Simulation summary

With r2SCAN-D4//ωB97X-D3(BJ), we obtain for the gas-phase dissociative electron attachment e⁻ + ZrCl4(SMe2) → ZrCl3(SMe2)⁻ + Cl (remark: not checked against measurements; a ground state's spin is unsure) a thermochemical threshold at 0 K of 3.77 eV.

With r2SCAN, we obtain for a vacancy of Pd in amorphous Pd78Cu6Si16 (mean over sites) (remark: not checked against measurements; a learned potential made the glass; sites were chosen for an easy hop of the host's atom) a migration barrier for a neighbouring Pd atom jumping into the vacancy of 0.33 eV.

With RPBE-D3//r2SCAN+rVV10, we obtain for EtNH2 adsorbed on bare anatase TiO2(101) (adsorbed without dissociation, 0.86/nm²) an adsorption energy, negative when adsorption is favourable of -1.39 eV.

Calculations on an O atom (bonded to 4 In; 3.19 Å from the defect) at an O vacancy holding two H (charge 0; as two H on metals; the missing O was bonded to 4 In; nearest metals In at 2.1 Å, In at 2.2 Å, In at 2.6 Å, In at 2.6 Å and In at 3.5 Å) in amorphous In-Ga mixed oxide with a molar In-to-Ga ratio of 2:1 with LAK on r2SCAN geometries (remark: such values missed their lab check; a learned potential made the glass) yield a ¹⁷O quadrupolar coupling constant C_Q of 2.57 MHz.